Computed values

With DFT-PBE, we obtain for a neutral Sb-on-Ga antisite defect in AlGaIn2Sb4 [P3m1] (cell size N_atoms = 32) a mean outward relaxation of the nearest neighbours around the defect of 0.223 Å and a largest displacement of a host atom of 0.251 Å.
With DFT-PBE, we obtain for a neutral O monovacancy (next to 2 Sn and 1 Zr) in Sn2ZrGeO8 [I-4] (cell size N_atoms = 24) a mean outward relaxation of the nearest neighbours around the defect of -0.032 Å and a largest displacement of a host atom of 0.452 Å.
Calculations on a neutral P monovacancy in PbMg4P2As2 [P4/mmm] (cell size N_atoms = 36) with DFT-r2SCAN (remark: doubtful: the cells may differ in a second way, such as a distortion that only some of them made, so their differences needn't come from the stated change) yield a mean outward relaxation of the nearest neighbours around the defect of -0.047 Å and a largest displacement of a host atom of 2.062 Å.
With DFT-PBEsol, we obtain for a neutral C vacancy (next to 1 Ge and 3 Si) in GeSiC2 [P3m1] (under -1% of biaxial strain in the (0001) plane, 32-atom cell) a mean outward relaxation of the nearest neighbours around the defect of 0.039 Å and a largest displacement of a host atom of 0.147 Å.
With DFT-PBE, we obtain for a neutral Si monovacancy (site 1 of 8) in Si4CGe3 [Pm] (cell size N_atoms = 32) a mean outward relaxation of the nearest neighbours around the defect of -0.195 Å and a largest displacement of a host atom of 0.556 Å.
With DFT-PBE, we obtain for a neutral Ta-on-Co antisite defect in Co4NbTa [F-43m] (cell size N_atoms = 24) a mean outward relaxation of the nearest neighbours around the defect of 0.038 Å and a largest displacement of a host atom of 0.114 Å.
Calculations on a neutral Cu monovacancy (8-fold site) in CaCu5-type Cu5Y (cell size N_atoms = 36) with DFT-r2SCAN yield a mean outward relaxation of the nearest neighbours around the defect of -0.021 Å and a largest displacement of a host atom of 0.032 Å.
With DFT-PBE, we obtain for a neutral P monovacancy (site 2 of 2) in In2PAs [R3m] (cell size N_atoms = 32) a mean outward relaxation of the nearest neighbours around the defect of -0.112 Å and a largest displacement of a host atom of 0.368 Å.
With DFT-r2SCAN, we obtain for a neutral W vacancy (site 1 of 2) in Zr2W2C3 [R3m] (28-atom cell) a mean outward relaxation of the nearest neighbours around the defect of 0.036 Å and a largest displacement of a host atom of 0.259 Å.
With rev-vdW-DF2, we obtain for a neutral S vacancy in Mo2STe3 [P3m1] (24-atom cell) a mean outward relaxation of the nearest neighbours around the defect of 0.016 Å and a largest displacement of a host atom of 0.116 Å.
With DFT-PBEsol, we obtain for a neutral P-on-In antisite defect in AlInPSb [Pmm2] (cell size N_atoms = 32) a mean outward relaxation of the nearest neighbours around the defect of -0.110 Å and a largest displacement of a host atom of 0.188 Å.
With DFT-PBE, we obtain for a neutral Si vacancy (site 1 of 2) in R8 Si [R-3] (32-atom cell) a mean outward relaxation of the nearest neighbours around the defect of 0.116 Å and a largest displacement of a host atom of 0.702 Å.
Calculations on a neutral Ge monovacancy (site 2 of 7) in Ge7Si [Pmn21] (cell size N_atoms = 32) with DFT-PBEsol yield a mean outward relaxation of the nearest neighbours around the defect of -0.275 Å and a largest displacement of a host atom of 0.451 Å.
With DFT (LDA), we obtain for a neutral N-on-Al antisite defect in w-AlN (cell size N_atoms = 36) a mean outward relaxation of the nearest neighbours around the defect of 0.024 Å and a largest displacement of a host atom of 0.209 Å.
Calculations on a neutral O monovacancy (next to 3 Al and 1 Mg) in Al4ZnMgO8 [F-43m] (cell size N_atoms = 28) with DFT-PBE yield a mean outward relaxation of the nearest neighbours around the defect of -0.047 Å and a largest displacement of a host atom of 0.182 Å.
Calculations on a neutral Nb monovacancy (6-fold site) in NbTaN2 [Cm] (cell size N_atoms = 24) with DFT-PBE yield a mean outward relaxation of the nearest neighbours around the defect of 0.087 Å and a largest displacement of a host atom of 0.118 Å.
With DFT-PBE, we obtain for a neutral Si monovacancy (4-fold site) in GeSi2N4 [R3m] (cell size N_atoms = 28) a mean outward relaxation of the nearest neighbours around the defect of 0.231 Å and a largest displacement of a host atom of 0.267 Å.
Calculations on a neutral In vacancy in InAlAsP [Pmm2] (32-atom cell) with DFT-PBEsol yield a mean outward relaxation of the nearest neighbours around the defect of -0.314 Å and a largest displacement of a host atom of 0.554 Å.
Calculations on a neutral Ga monovacancy (8-fold site) in Ga2PdPtLi4 [R3m] (cell size N_atoms = 32) with DFT-PBE yield a mean outward relaxation of the nearest neighbours around the defect of -0.179 Å and a largest displacement of a host atom of 0.706 Å.
With DFT-PBEsol, we obtain for a neutral Sc vacancy in ScAl3O6 [R3] (40-atom cell) a mean outward relaxation of the nearest neighbours around the defect of 0.118 Å and a largest displacement of a host atom of 0.237 Å.
Calculations on a neutral S monovacancy in Hf3SSe5 [P3m1] (cell size N_atoms = 63) with PBE+D3(BJ) yield a mean outward relaxation of the nearest neighbours around the defect of 0.354 Å and a largest displacement of a host atom of 0.357 Å.
With DFT-r2SCAN, we obtain for a neutral In monovacancy in InCuGeSe4 [I-4] (cell size N_atoms = 35) a mean outward relaxation of the nearest neighbours around the defect of -0.178 Å and a largest displacement of a host atom of 0.187 Å.
With DFT-r2SCAN, we obtain for a neutral Se-on-Te antisite in Zn4TeSe3 [P-43m] (32-atom cell) a mean outward relaxation of the nearest neighbours around the defect of -0.127 Å and a largest displacement of a host atom of 0.127 Å.
Calculations on a neutral S monovacancy (site 4 of 4) in WSSe [Pm] (cell size N_atoms = 24) with PBE+D3(BJ) yield a mean outward relaxation of the nearest neighbours around the defect of -0.050 Å and a largest displacement of a host atom of 0.079 Å.
Calculations on a neutral P vacancy (site 1 of 3) in In2Al3P5 [Cm] (30-atom cell) with DFT-PBEsol yield a mean outward relaxation of the nearest neighbours around the defect of -0.186 Å and a largest displacement of a host atom of 0.809 Å.
With DFT-PBE, we obtain for a neutral Zn-on-Sc antisite in ScZnInO4 [Imma] (28-atom cell) a mean outward relaxation of the nearest neighbours around the defect of 0.008 Å and a largest displacement of a host atom of 0.037 Å.
Calculations on a neutral Si monovacancy in NiSi2 [Fm-3m] (cell size N_atoms = 24) with DFT-PBE yield a mean outward relaxation of the nearest neighbours around the defect of 0.047 Å and a largest displacement of a host atom of 0.060 Å.
With DFT-PBE, we obtain for a neutral Y monovacancy in TaYO4 [P21] (cell size N_atoms = 24) a mean outward relaxation of the nearest neighbours around the defect of 0.196 Å and a largest displacement of a host atom of 0.922 Å.
With DFT-PBEsol, we obtain for a neutral Mo monovacancy (next to 3 C and 3 N) in MoTiCN [P3m1] (cell size N_atoms = 32) a mean outward relaxation of the nearest neighbours around the defect of 0.117 Å and a largest displacement of a host atom of 0.229 Å.
Calculations on a neutral N monovacancy in γ-Si3N4 (cell size N_atoms = 28) with DFT-r2SCAN yield a mean outward relaxation of the nearest neighbours around the defect of 0.006 Å and a largest displacement of a host atom of 0.058 Å.
Calculations on a neutral C-on-Si antisite (site 2 of 2) in 4H-SiC [P63mc] (under -0.75% of biaxial strain in the (0001) plane, 32-atom cell) with DFT-PBE yield a mean outward relaxation of the nearest neighbours around the defect of -0.185 Å and a largest displacement of a host atom of 0.214 Å.
Calculations on a neutral Rb-on-Ba antisite defect (site 1 of 2) in Ba6KRb [P-6m2] (cell size N_atoms = 24) with DFT-r2SCAN yield a mean outward relaxation of the nearest neighbours around the defect of 0.038 Å and a largest displacement of a host atom of 0.136 Å.